formula & space group & case & theory & remark & result \\
\hline
amorphous indium gallium oxide with an atomic In:Ga ratio of 1:1 & - & O atom (bonded to 2 In and 1 Ga; 2.14 Å from the defect) at interstitial H (charge -1; as a hydroxyl; nearest metals In at 2.4 Å, Ga at 2.6 Å, In at 2.8 Å, Ga at 3.1 Å and Ga at 3.3 Å) & LAK on r2SCAN geometries & such values missed their lab check; a learned potential made the glass; metals trap two of the electrons, and in HSE06 such forms are almost never as stable as charge +1 & quadrupole coupling C_Q of ¹⁷O 4.53 MHz \\
alpha-Al$_{2}$O$_{3}$ & - & technetium substitutional on aluminum, charge 0, spin 1, about C1 symmetry, nucleus: Al with 6 O at 1.85 to 1.96 Å, 2.84 Å from the atom with the most spin & PBEsol on HSE06 geometries & - & quadrupole coupling eQVzz/h of ²⁷Al -1.77 MHz; net spin on the atom (in its Voronoi cell) 0.004 electrons \\
W$_{2}$N & I4$_{1}$/amd, #141 & freestanding NW (wire axis ∥ [110], D = 0.78 nm), 24-atom W$_{16}$N$_{8}$ repeat unit, axial transport at 300 K & PBEsol on rescaled r2SCAN geometries & not checked against measurements; partly reconstructed from the ideal cut; functionals differ widely on its moments; its moments gain little, and may vanish with more k-points & ballistic conductance (Fermi level shifted by -0.2 eV) 2.01 G₀; ballistic conductance (Fermi level shifted by -0.1 eV) 1.75 G₀; ballistic conductance (Fermi level shifted by +0.1 eV) 1.59 G₀; ballistic conductance (Fermi level shifted by +0.2 eV) 1.82 G₀ \\
wurtzite GaN & P6$_{3}$mc, #186 & complex formed by the fluorine interstitial and a sulfur substitutional on nitrogen, q = 0, point group Cs & PBEsol at r2SCAN's lattice & - & mean distance from F to 2 Ga neighbours (for the defect's F) 1.998 Å \\
N_O + F near the interface of amorphous HfO$_{2}$ on amorphous In$_{2}$O$_{3}$ & - & z = 2.3 Å into amorphous In$_{2}$O$_{3}$, with z = 0 at interface 1 & TASK & one site in one model; shallow levels aren't counted; includes a wider rearrangement of the stack & stable charge with the Fermi level at the VBM of amorphous In2O3 6 e; stable charge with the Fermi level at the CBM of amorphous In2O3 3 e \\
hydrolysis of the Si–C bond of SiF$_{3}$-CH$_{3}$ (a low-k organosilicate cluster model) in aqueous solution & - & 1 further explicit water, in pure water, an alternative to the lowest path found, associative path & LC-ωPBE-D3(BJ)/SMD//B3LYP-D4 & this method missed its lab check; a structure keeps a stray imaginary mode & Gibbs energy barrier at 25 °C (largest rise from the reactants or any minimum reached first) 161.0 kJ/mol \\
HfZrO4 & Pc & F on O's site next to interstitial H, on the O site with 1 Hf + 2 Zr neighbours at a mean 2.11 Å, net spin 0 μB at charge 0 and 1 μB at charge -1 & HISS & one charge is never the lowest (negative U); the host also self-traps holes; such values missed their lab check & emission width at 0 K (hole capture at charge -1) 0.47 eV \\
hydroxylated monoclinic HfO$_{2}$(001) slab carrying 7.6 bridging OH groups per square nanometer & - & band of the O-H stretch of hydrogen-bonded OH bonded to two Hf (the lower in wavenumber of 2 such; one mode per cell) at the reacting site after the step O-H* + (O)2HfCl2* → (O)3HfCl* + HCl (earlier: HfCl4 binds at O-H and loses Cl as HCl, then the grafted group loses Cl as HCl to another O-H; one surface proton had also moved), 1.1 nm² per periodic cell & DFT (PBEsol) & the product may have lower forms & mean length of the stretching bonds 1.036 Å \\